DFT-HSE06 gives a sheet of HfZrTaS6 (remark: doubtful) a workfunction of 5.24 eV.
BLYP+D3(BJ) predicts that Cs2NaP (space group P63/mmc, hexagonal) has a B_0 of 16 GPa.
r²SCAN+SOC gives V2WFe2 (space group R-3m) (remark: doubtful) a near-Fermi-level density of states (DOS, window half-width ≈ 0.2 eV) of 0.490 states/eV per atom, a maximum site-projected spin moment of 2.488 μ_B and a maximum on-site orbital magnetic moment (absolute value) of 0.056 μ_B.
DFT-r2SCAN predicts that La4SeS4 (space group C2/m, monoclinic) has a mass per unit volume of 4.758 g/cm³, an average distance from each atom to its closest neighbor of 2.895 Å, an a-axis lattice constant of 14.07 Å, a lattice parameter b of 4.211 Å, a cell parameter along the c axis of 10.57 Å and a cell angle beta (conventional cell) of 121.8 degrees.